We ran DFT-r2SCAN on Th2Zn17-type Fe$_{17}$N$_3$Y$_2$ and found that its electronic DOS at the Fermi energy is 0.41 per eV per atom.

We ran r²SCAN+rVV10 on TaS2 [C2/m] and found that its electronic DOS at the Fermi energy is 0.38 per eV per atom.

When Y7AlS5 [Cmcm] is calculated with DFT-r2SCAN, the electronic DOS at the Fermi energy is 0.54 per eV per atom.

We ran DFT-r2SCAN on monoclinic La$_2$CoSn$_2$ intermetallic [C2/m, monoclinic] and found that its electronic DOS at the Fermi energy is 0.32 per eV per atom.

We ran DFT-r2SCAN on TaFeNi14 [P4/mmm] and found that its electronic DOS at the Fermi energy is 1.14 per eV per atom.

When tetragonal Fe$_2$NiIr$_6$ intermetallic [P4$_2$/mnm, tetragonal] is calculated with DFT-r2SCAN, the electronic DOS at the Fermi energy is 0.79 per eV per atom.

We ran DFT-r2SCAN on La2Ru2Al3 [C2/m] and found that its electronic DOS at the Fermi energy is 0.55 per eV per atom.

We ran DFT-r2SCAN on Ba3MgZn7 [Cmcm] and found that its electronic DOS at the Fermi energy is 0.80 per eV per atom.

When CoIrCl6 [P1] is calculated with r²SCAN+U+rVV10, the electronic DOS at the Fermi energy is 0.60 per eV per atom.

We ran r²SCAN+rVV10 on Y5BiTe4 [Immm] and found that its electronic DOS at the Fermi energy is 0.52 per eV per atom.

We ran DFT-r2SCAN on cubic Au$_6$Bi$_2$Si [Fm$\bar{3}$m, cubic] and found that its electronic DOS at the Fermi energy is 0.37 per eV per atom.

We ran DFT-r2SCAN on tetragonal BaYSn$_2$ intermetallic [P4/mmm, tetragonal] and found that its electronic DOS at the Fermi energy is 0.48 per eV per atom.

We ran DFT-r2SCAN on monoclinic Mg$_2$Rh$_3$In$_5$ intermetallic [C2/c, monoclinic] and found that its electronic DOS at the Fermi energy is 0.28 per eV per atom.

We ran DFT-r2SCAN on monoclinic iron germanide (Fe$_{19}$Ge$_{12}$) [C2, monoclinic] and found that its electronic DOS at the Fermi energy is 0.51 per eV per atom.

We ran DFT-r2SCAN on triclinic YZn$_2$Ga$_3$ intermetallic [P$\bar{1}$, triclinic] and found that its electronic DOS at the Fermi energy is 0.26 per eV per atom.

We ran DFT-r2SCAN on rhombohedral TaPd$_{12}$Cu$_6$ intermetallic [R$\bar{3}$, rhombohedral] and found that its electronic DOS at the Fermi energy is 0.36 per eV per atom.